Simulation summary

compound & symmetry & method & directional harmonic mean hole mass ⟨1/m$_h$*⟩⁻¹ [m₀] & alloy formation enthalpy from the I$\bar{4}$ parent compounds BeAg$_2$SnS$_4$ and BeAg$_2$SnTe$_4$ [meV/atom] \\
\hline
BeAg2SnTe2S2 & C2 & PBEsol & 0.153 & 33.40 \\